First-principles data

At the HSE06 level, the F-N pair (F_{C}–N_{C}) in 4H-SiC in P6_3mc (4H polytype, charge +1, spin 1/2, on the hexagonal site of C and the quasi-cubic site of C, about C1 symmetry, nucleus: C with 4 Si at 1.88 to 1.91 Å, 4.87 Å from the atom with the most spin) (remark: this charge is never the stable one) shows a ¹³C hyperfine A-tensor eigenvalue closest to zero of 23.1 MHz, a middle principal component of the carbon-13 HFC tensor (ordered by magnitude) of 23.3 MHz, a largest-magnitude principal component of the carbon-13 HFC tensor of 33.6 MHz and a core-polarization contribution to the ¹³C isotropic hyperfine coupling constant of -3.28 MHz.